{"compound": "antifluorite Li₂Se", "method": "GGA-PBEsol", "direction-averaged hole mass mh (harmonic mean) [m_e]": 0.558, "arithmetic mean of the Voigt and Reuss shear moduli [GPa]": 26.95, "VRH Young's modulus [GPa]": 64.47, "C11 [GPa]": 68.39, "C12 [GPa]": 18.82}
{"compound": "cubic CsSrCl3", "space_group": "Pm-3m", "method": "mBJ", "remark": "doubtful", "direction-averaged hole mass mh (harmonic mean) [m_e]": 3.175}